{"compound": "cubic hafnium pyrovanadate", "space_group": "Pa-3", "system": "Zr_V center, 1 in 8", "method": "r2SCAN+rVV10", "net spin magnetic moment per cell [Bohr magnetons]": 1, "largest on-site spin moment [Bohr magnetons]": 0.137}
{"compound": "SnZnS2", "space_group": "Cm", "method": "HSE06+D3", "calculated smallest direct gap [eV]": 2.667}
{"compound": "Ba2Mn3As2O2", "space_group": "I4/mmm", "method": "PBEsol+DMFT", "remark": "not the ground state", "maximum dynamically screened moment of a d shell in the paramagnetic state [Bohr magnetons]": 4.448, "largest equal-time local magnetic moment of any d shell [Bohr magnetons]": 4.508}
{"compound": "Cu2Al", "space_group": "Cmcm", "system": "(001) slab, 6.4 Å film", "method": "WC", "remark": "doubtful: it includes the strain energy of another functional's geometry", "surface energy γ [J/m²]": 1.6}
{"compound": "LiAgAl2Se4", "space_group": "I-4", "system": "neutral Ag-on-Al antisite (site 1 of 2), 32-atom cell", "method": "r2SCAN+D4", "remark": "doubtful: the moment doesn't fit the electron count, so bands are partly filled on this k-mesh", "net spin magnetic moment per cell [Bohr magnetons]": 1.335, "largest on-site spin moment [Bohr magnetons]": 0.178}
{"compound": "BaSrRhO3", "space_group": "C2/m", "system": "(100) slab, 13.0 Å film", "method": "r2SCAN+D3(BJ)", "surface energy γ [J/m²]": 0.8}
{"compound": "V2Ru3Ge2", "space_group": "R3m", "system": "(11-20) surface, 6.2 Å film", "method": "r2SCAN", "work function [eV]": 4.6}
{"compound": "ZrReS4", "system": "Va_S^{×} center (site 2 of 3) in a sheet, 36-atom cell, from the pure elements", "method": "r2SCAN+SOC", "remark": "doubtful: it includes the strain energy of another functional's geometry", "formation enthalpy [eV]": 2.8}
{"compound": "TiTa4Mo5", "space_group": "P4/mmm", "method": "optPBE-vdW", "calculated energy band gap [eV]": 0.0}
{"compound": "Zr2Nb2Ta4SiGe3", "space_group": "I4mm", "method": "GAM", "calculated energy band gap [eV]": 0.0}
{"compound": "Mn5Si3", "space_group": "P63/mcm", "system": "Co_Mn center (15-fold site), 1 in 20", "method": "r2SCAN", "remark": "doubtful: the cells may be in different spin or electronic states, so their differences needn't come from the stated change", "net spin magnetic moment per cell [Bohr magnetons]": 46.99}
{"compound": "K2NaBi", "space_group": "P63/mmc", "system": "(10-10) slab, 9.8 Å film", "method": "MS0", "remark": "doubtful: the gap is so narrow that the bands may be crossed or inverted", "calculated energy band gap [eV]": 0.1}
{"compound": "germanium carbide", "space_group": "P3m1", "system": "Ga_Ge center (site 5 of 5), 1 in 15", "method": "r2SCAN", "substitutional energy [eV]": 0.9}
{"compound": "Sc2Se", "space_group": "Pnma", "system": "(100) slab, 14.4 Å film", "method": "LDA", "work function [eV]": 3.7}
{"compound": "Fe7InN2", "space_group": "Fm-3m", "system": "C substituting for N, 1 in 8", "method": "HSE06", "net spin magnetic moment per cell [Bohr magnetons]": 75.58, "largest on-site spin moment [Bohr magnetons]": 3.195}
{"compound": "4H(a)-tantalum diselenide", "system": "I_Se center (site 1 of 4), 1 in 24", "method": "SCAN+rVV10", "average DOS within approximately ±0.4 eV of the Fermi level [states/eV per atom]": 0.619}
{"compound": "BaAgSi", "space_group": "Immm", "system": "(100) surface, 4.5 Å film", "method": "r2SCAN", "average distance from each atom to its closest neighbor [Å]": 2.720, "z_max − z_min of the slab's atomic positions [Å]": 2.708, "minimum interatomic distance [Å]": 2.265}
{"compound": "Ru5Rh", "space_group": "C2/m", "system": "(100) slab, 9.4 Å film", "method": "r2SCAN", "average DOS within approximately ±0.2 eV of the Fermi level [states/eV per atom]": 1.186}
{"compound": "K2NiF4", "space_group": "I4/mmm", "method": "r2SCAN+rVV10", "remark": "not the ground state", "calculated energy band gap [eV]": 2.5}
{"compound": "Mo3Se3I", "space_group": "R-3", "system": "neutral I-on-Mo antisite, 28-atom cell", "method": "HSEsol", "average DOS within approximately ±0.4 eV of the Fermi level [states/eV per atom]": 0.234}
{"compound": "Mg7In2Ga2", "space_group": "C2/m", "method": "r2SCAN", "remark": "doubtful: it includes the strain energy of another functional's geometry", "E_form [eV/atom]": -0.1}
{"compound": "MgCd3S2Te2", "space_group": "Cm", "system": "(010) slab, 10.9 Å film", "method": "HSE06", "calculated energy band gap [eV]": 2.5}
{"compound": "Cs2BaI4", "space_group": "C2/m", "system": "(010) slab, 12.7 Å film", "method": "SG4", "remark": "doubtful: it includes the strain energy of another functional's geometry", "surface energy γ [J/m²]": 0.2}
{"compound": "Ra2ScWO6", "space_group": "Fm-3m", "method": "r2SCAN", "average DOS within approximately ±0.4 eV of the Fermi level [states/eV per atom]": 0.288}